compound	symmetry	system	method	remark	result
Al2 Fe2 Ir1 Rh1 Ti2	P-4m2, #115	neutral Ir_Al center, 32-atom cell, μ_i = μ_i(pure element)	MS1	doubtful: it includes the strain energy of another functional's geometry	ΔE_f 3.56 eV
Yb3Co	Pnma	-	DFT-r2SCAN	-	length of lattice vector a 7.236 Å; b lattice parameter 9.049 Å; length of lattice vector c 6.121 Å; density 9.582 g/cm³; ⟨d_NN⟩ 2.739 Å; shortest interatomic distance 2.684 Å
MgScAu4Al2	R-3m	-	DFT-PBEsol	-	electronic DOS in a window of about ±0.4 eV centered on the Fermi energy 0.385 states/eV per atom
fluorite-type PtIn2	-	(3 1 1) slab, 3.8 Å thick	HSE12	doubtful: it includes the strain energy of another functional's geometry	surface energy γ 1.13 J m-2
Y3PtGa3Sn2	P-62m	(10-10) surface, 18.8 Å film	optB88-vdW	-	calculated E_g 0.00 eV
hexagonal CrSi2	-	Au_Si center, 1 out of 18	DFT-r2SCAN	-	substitutional energy 2.55 eV
I3 In1 Sn1	R-3, #148	-	DFT-HSE06	-	enthalpy of formation -0.59 eV atom⁻¹
Al1 F1 O4 Sr3	I4/mcm, #140	Ge_Al center, 1 out of 4	DFT-r2SCAN	doubtful: two programs disagree under PBEsol	substitutional energy 5.92 eV
K2 P3	Fmmm, #69	neutral P_i center, 30-atom cell, P-rich growth conditions	DFT-r2SCAN	-	ΔE_f 1.25 eV
NiAgRuCu2Al5	Cm	-	revTPSS	doubtful: it includes the strain energy of another functional's geometry	enthalpy of formation -0.26 eV atom⁻¹
Bi3 Pd2 Sb3 Zr4	Fmm2, #42	-	DFT-r2SCAN	doubtful	formation energy referenced to the P-4m2 phases of Zr2PdSb3 and Zr2PdBi3 24.08 meV atom⁻¹
Al6 Cu2 Ni1 Pt1	Cm, #8	(0 1 0) slab, 4.1 Å thick	DFT-r2SCAN	-	surface energy γ 1.48 J m-2